crystal  symmetry  case  functional  remark  result
AuInZr  F-43m, no. 216  temperature: 300  r2SCAN  -  phonon thermal conductivity κph in the direction where it is highest, from the Boltzmann equation with r2SCAN at room temperature 12.75 W m⁻¹ K⁻¹; κL (avg., isotopically pure, 300 K, r2SCAN-BTE) 12.86 W m⁻¹ K⁻¹; proportion of heat-carrying phonon scattering due to four-phonon interactions in an r2SCAN BTE calculation at room temperature 5.7 %; phonon mean-free-path at a normalised accumulated thermal conductivity of 0.5 at room temperature (Peierls–Boltzmann equation, r²SCAN) 72.2 nm; lattice thermal conductivity κa at room temperature from r2SCAN BTE calculations 12.75 W m⁻¹ K⁻¹; lattice thermal conductivity along the b axis at room temperature (BTE, r2SCAN) 12.75 W m⁻¹ K⁻¹
K3O  R-3c, no. 167  -  r2SCAN  -  formation energy -0.85 eV/atom
ZnIn2SnN4  Pmn21  temperature: 300, grain: 20, mass of: Zn, mass: 115.0  Boltzmann equation in r2SCAN+rVV10, with Zn's mass set to 115  -  average lattice thermal conductivity at room temperature for a grain size of 20 nm (BTE, r2SCAN, atomic mass of one element modified) 6.73 W m⁻¹ K⁻¹
AgBiLi2Nd  P4/nmm, no. 129  compare: mixture  PBEsol  4f levels left out  GGA-PBEsol atomic volume 21.33 Å^3/atom; E_form at the PBEsol level -0.519 eV/atom
HfTeSe  P3m1  -  r2SCAN  -  formation energy -1.28 eV/atom
Ge7O16Ti  P-4, no. 81  -  HSE06  -  V/N 17.3 Å^3/atom
BiC4F3K4O12SeSr3  Pmm2, no. 25  -  rev-vdW-DF2  -  calculated density 3.47 g/cm³; ΔE vs. competing phases 60 meV per atom
Hf3VB8  P6/mmm  spin-orbit: if heavy  the Boltzmann equation for a metal (r2SCAN, scaled by Ziman's formula, with PBEsol's spin-orbit correction)  -  phonon-limited resistivity at 77 K from the Ziman formula (r2SCAN, including any spin-orbit correction) 1.00 μΩ cm
Bi2CaMg4Sn  R-3m, no. 166  temperature: 300  Boltzmann equation in PET-MAD, on a structure that the potential relaxed and DFT didn't  -  mean lattice thermal conductivity κL at room temperature (BTE, machine learning potential) 3.95 W m⁻¹ K⁻¹; highest principal lattice thermal conductivity at room temperature from the Peierls–Boltzmann equation with a machine-learned force field 4.35 W m⁻¹ K⁻¹; Boltzmann-transport lattice thermal conductivity κl along the poorest-conducting direction at room temperature from a machine-learned force field 3.15 W m⁻¹ K⁻¹; ratio of maximum to minimum directional lattice thermal conductivity at room temperature from the Boltzmann transport equation with a machine learning interatomic potential 1.38; average isotopically pure lattice thermal conductivity at room temperature (BTE, machine-learning potential) 3.99 W m⁻¹ K⁻¹; avg. phonon linewidth/frequency (300 K, BTE, ML potential) 1.67 %
I3Mo(011) slab  Pmmn, no. 59  -  r2SCAN+rVV10  -  surface energy σ 0.13 J/m²
Li3Au2Sn2  P-4m2  -  r2SCAN  -  transparency bandwidth above the lowest plasmon energy 0.00 eV; width of the spectral range with hyperbolic behavior 0.00 eV; CIELAB chroma 46; CIELAB lightness 91; a* -11; b* component in CIE L*a*b* color space 44
InGa  P4/mmm  -  PBEsol  -  formation energy 0.04 eV/atom
ordered ScSe0.75S0.25(10-10) slab  P-3m1, no. 164  -  r2SCAN  -  surface energy σ 0.79 J/m²
FrLuO2  Pbca, no. 61  -  r2SCAN+rVV10  -  bulk modulus B 45 GPa
ordered Ge0.5Si0.5C(001) slab  P-4m2, no. 115  -  r2SCAN+rVV10  may be polar  surface energy σ 2.72 J/m²
AuInO2  R-3m, no. 166  -  r2SCAN+rVV10  -  shear modulus G 35 GPa; elastic modulus 96 GPa
BiO3Sc  R3c, no. 161  -  HSE06  -  calculated energy gap 4.46 eV
BaCa4Ge2N6  C2/m  -  Meep, on r2SCAN with the gap of HSE06  -  ER of the wire-grid polarizer (WGP) at 193 nm 41.9 dB; wire-grid transmittance T at λ = 193 nm 26 %
BiCs2LiO3  P213, no. 198  -  HSE06  -  V/N 25.6 Å^3/atom
MoTe2  R-3m, no. 166  temperature: 600, bands: hse06, carriers: holes, doping: 19  r2SCAN's bands fitted to HSE06's (with spin-orbit coupling)  -  input bandgap (HSE06+SOC) 1.20 eV
Ge4La3N11Ti2(110) slab  P4bm, no. 100  -  r2SCAN  -  valence band maximum below the vacuum level 3.47 eV
LiN4TiVZn  Pc, no. 7  -  r2SCAN  -  shear modulus G 56 GPa; elastic modulus 146 GPa
MgCo2O4  P4122  temperature: 300, mass of: Co, mass: 27.0  Boltzmann equation in r2SCAN, with Co's mass set to 27  without scattering by spins  κl,avg (300 K, BTE, r2SCAN, mass of one element modified) 34.15 W m⁻¹ K⁻¹; phonon thermal conductivity κph in the highest-κ direction at room temperature, from the Boltzmann equation with r2SCAN and a modified mass for one element 35.46 W m⁻¹ K⁻¹; smallest principal component of the lattice thermal conductivity tensor at room temperature from the Boltzmann transport equation with r²SCAN and a modified mass for one element 33.49 W m⁻¹ K⁻¹; lattice thermal conductivity anisotropy κ_max/κ_min at room temperature with one element's mass changed (BTE, r2SCAN) 1.06; r2SCAN BTE isotope-pure κph at room temperature, averaged over directions, with one element assigned a different mass 34.62 W m⁻¹ K⁻¹; a-axis lattice thermal conductivity κ_lat at room temperature with mass substitution on one element (r2SCAN, phonon BTE) 33.49 W m⁻¹ K⁻¹
Be3MgSe4  P-43m, no. 215  temperature: 300  r2SCAN  -  c-axis phonon thermal conductivity κph at room temperature (Boltzmann transport equation, r²SCAN meta-GGA) 28.86 W m⁻¹ K⁻¹
CaCu5K5O6  C2/m, no. 12  temperature: 300  Boltzmann equation in PET-MAD, on a structure that the potential relaxed and DFT didn't  -  coherence fraction κC/κL at room temperature (MLIP, BTE) 16.71 %; fractional four-phonon scattering rate Γ4/Γ_tot of heat-carrying phonons at room temperature from the Boltzmann transport equation (BTE) using an ML interatomic potential 6.8 %; κ-weighted median phonon MFP (MLIP, BTE, 300 K) 20.5 nm; MLIP lattice thermal conductivity in the a direction at room temperature from the phonon BTE 1.49 W m⁻¹ K⁻¹; lattice contribution to the thermal conductivity along b at room temperature (Boltzmann transport, ML interatomic potential) 1.82 W m⁻¹ K⁻¹; κL along c at room temperature (MLIP-BTE) 2.15 W m⁻¹ K⁻¹
Co3Ru(10-12) slab  P-6m2, no. 187  -  r2SCAN  -  surface energy σ 2.40 J/m²
Bi2Er9Ge3O42Pt2SmSn7  P-3m1, no. 164  -  r2SCAN  -  V/N 12.2 Å^3/atom
Ga2GeN4Zn  I-42m, no. 121  temperature: 300  Boltzmann equation in the hybrid HSE06  -  κl,avg (HSE06, T = 300 K) 90.2 W m⁻¹ K⁻¹; min. principal κL (300 K, BTE, HSE06) 88.89 W m⁻¹ K⁻¹; κL anisotropy (max/min) at room temperature from the HSE06 phonon BTE 1.04; mean ratio of phonon linewidth to phonon frequency at room temperature from the Boltzmann equation with HSE06 force constants 0.39 %; relative coherence contribution to the lattice thermal conductivity at room temperature (BTE, HSE06) 0.20 %
Nb3Ru2Tc2Zn2  I4/mmm, no. 139  -  PBEsol  -  V/N 14.9 Å^3/atom
SbSc2Se  R-3m, no. 166  -  r2SCAN  -  magnetic moment 0.00 Bohr magnetons per atom
C3MgW2  C2/m, no. 12  -  r2SCAN  -  calculated density 11.38 g/cm³; cohesive energy Ec 6.62 eV/atom; D(EF) 0.27 per eV per atom
Hf3N12Sc8Ta  C2, no. 5  -  r2SCAN  -  magnetic moment 0.00 Bohr magnetons per atom